Calculated properties

Task: estimate the DFT-HSE06 result for a (110)-oriented Al2RhNb surface [P4/mmm, tetragonal] (film thickness 8.3 Å).
Answer: WF 4.34 eV

Q: What does HSE03 give for Pt3TiCa2Si4 [P-4m2, tetragonal]?
A: The DOS within ~0.4 eV of E_F is 0.399 states/eV per atom.

Q: What does PBEsol+D3(BJ) give for a (110)-oriented Ga2Mg surface [I4/mmm, tetragonal] (film thickness 4.3 Å) (remark: doubtful)?
A: The DOS within ~0.2 eV of E_F is 0.482 states/eV per atom.

Q: What does DFT-HSE06 give for Np2SO [P4/mmm]?
A: The DOS within ~0.4 eV of E_F is 0.386 states/eV per atom, the spin polarization around the Fermi energy is 12.12 % and the highest spin moment of any atom is 3.537 μ_B.

Q: What does DFT-PBEsol give for a (311)-oriented Cu3Pt surface [Pm-3m, cubic] (film thickness 4.4 Å)?
A: The WF is 5.07 eV.

Q: What does DFT-r2SCAN give for the point defect N_i (q = 0) in ordered Sc0.5In0.5N [C2/c, monoclinic] (32-atom simulation cell, with respect to the elemental phases)?
A: The formation energy is 3.72 eV.

Task: estimate the DFT-r2SCAN result for Ruddlesden-Popper Al2Gd2SrO7.
Answer: highest spin moment of any atom 6.920 μ_B

Q: What does r2SCAN+rVV10 give for Nb3Ta2CN4 [P-6m2, hexagonal]?
A: The DOS within ~0.4 eV of E_F is 0.301 states/eV per atom.

Q: What does mTASK give for AlLuH4F2 [I4/mmm, tetragonal]?
A: The conduction-band effective mass is 0.93 m_0.

Task: estimate the optB88-vdW result for a (10-10) film of MgSc2B6 (about 14 Å thick ({11-20} on the underlying hexagonal axes)).
Answer: WF 4.02 eV

Task: estimate the DFT-HSE06 result for a (10-10)-oriented Pb6STe5 surface [P-3m1, trigonal] (film thickness 3.9 Å).
Answer: calculated direct gap E_g,dir 0.818 eV

Task: estimate the DFT-PBEsol result for a neutral Ti vacancy (next to 2 C and 4 N) in Ti4CrCN4 [C2/m] (30-atom cell, from the pure elements) (remark: not the ground state).
Answer: formation energy 4.65 eV

Q: What does vdW-DF-C09 give for a (001)-oriented Pd4Mn surface [I4/m, tetragonal] (film thickness 3.9 Å) (remark: not the ground state; doubtful: it includes the strain energy of another functional's geometry)?
A: The γ_surf is 2.15 J/m².

Q: What does AM05 give for a (11-20)-oriented Co2RhLa6 surface [P-31m, trigonal] (film thickness 7.0 Å) (remark: doubtful: it includes the strain energy of another functional's geometry)?
A: The γ_surf is 1.04 J/m².

Task: estimate the DFT-HSE06 result for a (10-10)-oriented AlYMg surface [P-62m, hexagonal] (film thickness 19.0 Å).
Answer: DOS within ~0.2 eV of E_F 0.433 states/eV per atom

Q: What does r2SCAN+SOC give for the point defect B_i (q = 0) in WTaSi4 [C2/m, monoclinic] (36-atom simulation cell, with respect to the elemental phases) (remark: doubtful: it includes the strain energy of another functional's geometry)?
A: The formation energy is 0.74 eV.

Q: What does DFT-r2SCAN give for a (100)-oriented PdRh3 surface [I4/mmm, tetragonal] (film thickness 3.8 Å)?
A: The WF is 5.09 eV.

Task: estimate the DFT-PBEsol result for the point defect Bi_Pb (site 3 of 3) in Zr2HfPb3O9 [P3m1, trigonal] (substituted fraction x = 1/9).
Answer: substitution energy 1.90 eV

Q: What does DFT-r2SCAN give for the point defect O_N (next to 4 Sc and 2 Y) in InSc6YN8 [C2/m, monoclinic] (substituted fraction x = 1/16)?
A: The substitution energy is -3.07 eV.

Q: What does DFT-r2SCAN give for the (001) surface of Y3Te2S2 [C2/m] (21.5 Å film)?
A: The calculated band gap E_g is 0.00 eV.

Q: What does TASK give for the point defect In_Cd (next to 4 Te) in ordered Cd0.4Zn0.6S0.4Te0.6 [Cm, monoclinic] (substituted fraction x = 1/6) (remark: doubtful: the moment doesn't fit the electron count, so bands are partly filled on this k-mesh)?
A: The calculated widest DOS gap near the Fermi level E_F is 1.065 eV and the calculated HOMO-LUMO energy gap ΔE_HL is 0.000 eV.

Q: What does rVV10 give for WSnS2Se2 [P-6m2]?
A: The DOS within ~0.4 eV of E_F is 0.373 states/eV per atom.

Task: estimate the OFR2 result for NbSn2Te2S2Se2 [Cm] (remark: doubtful: it includes the strain energy of another functional's geometry).
Answer: mixing energy relative to NbSn2S4Se2 and NbSn2Te4Se2 in the C2/m structure -1.036 meV atom⁻¹

Q: What does DFT-r2SCAN give for a (110)-oriented Al5Ag3 surface [P4/mmm, tetragonal] (film thickness 6.1 Å)?
A: The mean nearest-neighbour (NN) spacing is 2.807 Å, the separation of the film's two opposite outermost atomic planes is 4.072 Å and the closest atom–atom distance is 2.793 Å.